Simulation summary

Ni2AuGa [P4/mmm] by LDA (remark: without LO-TO splitting) → top zone-centre optical mode 251 cm^-1
InAg₂BS₄ [I4̄] by r2SCAN (remark: without LO-TO splitting) → top zone-centre optical mode 596 cm^-1